Simulation summary

| Formula | Space group | Method | Band gap pressure coefficient [meV/GPa] | Calculated slope of Eg versus the natural logarithm of volume [eV] | Calculated slope of the minimum direct gap vs. ln(V/V0) [eV] | B [GPa] |
|---|---|---|---|---|---|---|
| Tl2Hg3Te4 | C2/c | r2SCAN+rVV10 | -108 | 2.50 | 2.50 | 23.2 |